{"compound": "Mn2Al5", "space_group": "R-3m", "method": "r²SCAN", "density of states N(E) averaged over approximately E_F ± 0.4 eV [states/eV per atom]": 0.391}
{"compound": "HfPdGe", "space_group": "P63mc", "system": "As substituting for Ge, 1 in 12", "method": "HSE", "density of states N(E) averaged over approximately E_F ± 0.4 eV [states/eV per atom]": 0.227}
{"compound": "Ru2Al3", "space_group": "I4/mmm", "method": "DFT-LDA", "density of states N(E) averaged over approximately E_F ± 0.4 eV [states/eV per atom]": 0.339}
{"compound": "MgScCu4", "space_group": "F-43m", "method": "HSE", "density of states N(E) averaged over approximately E_F ± 0.4 eV [states/eV per atom]": 0.373, "Hill-averaged shear modulus G_H [GPa]": 47.36, "Young's modulus E in the Hill approximation [GPa]": 122.1, "second-order elastic constant C11 [GPa]": 147.1, "second-order elastic constant C12 [GPa]": 71.45, "second-order elastic constant C44 [GPa]": 55.02}
{"compound": "TaMn4Rh", "space_group": "F-43m", "system": "Ti_Mn defect, 1 in 16", "method": "DFT-LDA", "remark": "doubtful: the average over energy may be far from the value at the Fermi level itself, and can even change the other way", "density of states N(E) averaged over approximately E_F ± 0.4 eV [states/eV per atom]": 1.298}
{"compound": "Ba2Sr2Pd", "space_group": "P4/mmm", "system": "neutral V_Pd defect, 30-atom cell", "method": "GGA-PBEsol", "density of states N(E) averaged over approximately E_F ± 0.4 eV [states/eV per atom]": 0.928}
{"compound": "MoAl", "space_group": "Fd-3m", "system": "Ge_Al defect, 1 in 16", "method": "DFT-LDA", "remark": "doubtful: the average over energy may be far from the value at the Fermi level itself, and can even change the other way", "density of states N(E) averaged over approximately E_F ± 0.4 eV [states/eV per atom]": 0.377}
{"compound": "Hf2Ti2Al3", "space_group": "Cmmm", "system": "Sc_Hf defect, 1 in 8", "method": "GGA-PBEsol", "density of states N(E) averaged over approximately E_F ± 0.4 eV [states/eV per atom]": 0.652}
{"compound": "Pt5Se9Te", "space_group": "Cm", "method": "r2SCAN+rVV10+SOC", "density of states N(E) averaged over approximately E_F ± 0.4 eV [states/eV per atom]": 0.262}
{"compound": "HfZrCu6", "space_group": "Pmm2", "system": "Au substituting for Cu (site 3 of 4), 1 in 24", "method": "r2SCAN+rVV10", "density of states N(E) averaged over approximately E_F ± 0.4 eV [states/eV per atom]": 0.445}
{"compound": "Ta4GaC3", "space_group": "P63/mmc", "method": "BEEF-vdW", "density of states N(E) averaged over approximately E_F ± 0.4 eV [states/eV per atom]": 0.303}
{"compound": "Zr2Ta2WC5", "space_group": "C2/m", "system": "neutral H interstitial, 30-atom cell", "method": "r2SCAN+rVV10+SOC", "density of states N(E) averaged over approximately E_F ± 0.4 eV [states/eV per atom]": 0.251}
{"compound": "Zr6Ni2Si5Ge", "space_group": "P1", "system": "close pair", "method": "GGA-PBEsol", "density of states N(E) averaged over approximately E_F ± 0.4 eV [states/eV per atom]": 0.492}
{"compound": "SrMgZnGa2", "space_group": "I-4m2", "system": "Ge substituting for Ga, 1 in 10", "method": "DFT-LDA", "density of states N(E) averaged over approximately E_F ± 0.4 eV [states/eV per atom]": 0.377}
{"compound": "ZrFeCoIn", "space_group": "F-43m", "system": "Ta substituting for Zr, 25% Ta", "method": "r²SCAN", "density of states N(E) averaged over approximately E_F ± 0.4 eV [states/eV per atom]": 0.677}
{"compound": "La3AuGa3Ge2", "space_group": "P31m", "method": "r²SCAN", "density of states N(E) averaged over approximately E_F ± 0.4 eV [states/eV per atom]": 0.454}
{"compound": "Sn4C2PSe", "space_group": "Amm2", "method": "HSE", "density of states N(E) averaged over approximately E_F ± 0.4 eV [states/eV per atom]": 0.161}
{"compound": "SrY3Zn4", "space_group": "P4/mmm", "method": "BEEF-vdW", "density of states N(E) averaged over approximately E_F ± 0.4 eV [states/eV per atom]": 0.834}
{"compound": "WRh2Co", "space_group": "Ama2", "system": "neutral V_W defect, 32-atom cell", "method": "GGA-PBEsol", "density of states N(E) averaged over approximately E_F ± 0.4 eV [states/eV per atom]": 0.934, "spin polarisation in the vicinity of the Fermi level [%]": -2.62, "total spin moment m_s of the cell [μB]": 1.745, "maximum site-projected spin moment [μB]": 0.494}
{"compound": "NbW2MoCo8", "space_group": "P-4m2", "system": "Ti_W defect, 1 in 4", "method": "r²SCAN", "density of states N(E) averaged over approximately E_F ± 0.4 eV [states/eV per atom]": 1.056, "spin polarisation in the vicinity of the Fermi level [%]": -20.81, "total spin moment m_s of the cell [μB]": 29.7, "maximum site-projected spin moment [μB]": 1.832}
{"compound": "Ti4NbGa3", "space_group": "I4/mmm", "system": "Al_Ga defect (14-fold site), 1 in 12", "method": "r²SCAN", "density of states N(E) averaged over approximately E_F ± 0.4 eV [states/eV per atom]": 0.547}
{"compound": "ZrCoCu4", "space_group": "F-43m", "system": "neutral V_Co defect, 24-atom cell", "method": "r²SCAN", "density of states N(E) averaged over approximately E_F ± 0.4 eV [states/eV per atom]": 0.546, "spin polarisation in the vicinity of the Fermi level [%]": -18.29, "maximum site-projected spin moment [μB]": 1.740}
{"compound": "TiPd7Cu4", "space_group": "P-3m1", "system": "In_Pd defect (next to 4 Cu, 7 Pd and 3 Ti), 3.57% In", "method": "BEEF-vdW", "density of states N(E) averaged over approximately E_F ± 0.4 eV [states/eV per atom]": 0.637}
{"compound": "Rh3Pt12Cu", "space_group": "P4/mmm", "system": "Fe_Pt defect (site 3 of 5), 4.17% Fe", "method": "r²SCAN", "remark": "doubtful: the cells may be in different spin or electronic states, so their differences needn't come from the stated change", "density of states N(E) averaged over approximately E_F ± 0.4 eV [states/eV per atom]": 1.166, "spin polarisation in the vicinity of the Fermi level [%]": -2.14, "total spin moment m_s of the cell [μB]": 12.47}
{"compound": "Pt9Zn2Sn", "space_group": "P4/mmm", "method": "SCAN+rVV10", "density of states N(E) averaged over approximately E_F ± 0.4 eV [states/eV per atom]": 0.609}
{"compound": "Pd8Si2P", "space_group": "C2/m", "method": "r²SCAN", "density of states N(E) averaged over approximately E_F ± 0.4 eV [states/eV per atom]": 0.314}
{"compound": "SnSi5", "space_group": "Cmc21", "system": "neutral Si-on-Sn antisite, 36-atom cell", "method": "GGA-PBEsol", "density of states N(E) averaged over approximately E_F ± 0.4 eV [states/eV per atom]": 0.072}
{"compound": "Ca3Ni2Ga3", "space_group": "P-1", "method": "r²SCAN", "density of states N(E) averaged over approximately E_F ± 0.4 eV [states/eV per atom]": 0.481}
{"compound": "B2 YIn", "space_group": "Pm-3m", "system": "Ta_Y defect, 1 in 16", "method": "HSE", "density of states N(E) averaged over approximately E_F ± 0.4 eV [states/eV per atom]": 0.517}
{"compound": "Ir3Ni4", "space_group": "I4/mmm", "system": "neutral Ni_Ir defect (next to 4 Ir and 8 Ni), 35-atom cell", "method": "GGA-PBEsol", "remark": "doubtful: the average over energy may be far from the value at the Fermi level itself, and can even change the other way", "density of states N(E) averaged over approximately E_F ± 0.4 eV [states/eV per atom]": 1.585}
{"compound": "Ti4Ir7Ge6", "space_group": "Im-3m", "method": "DFT-LDA", "remark": "doubtful: the average over energy may be far from the value at the Fermi level itself, and can even change the other way", "density of states N(E) averaged over approximately E_F ± 0.4 eV [states/eV per atom]": 0.759}
{"compound": "U3Cu4Ge4", "space_group": "C2/m", "system": "Ga substituting for Ge (6-fold site), 1 in 12", "method": "GGA-PBEsol", "density of states N(E) averaged over approximately E_F ± 0.4 eV [states/eV per atom]": 1.613, "spin polarisation in the vicinity of the Fermi level [%]": 73.54, "total spin moment m_s of the cell [μB]": 20.94, "maximum site-projected spin moment [μB]": 1.976}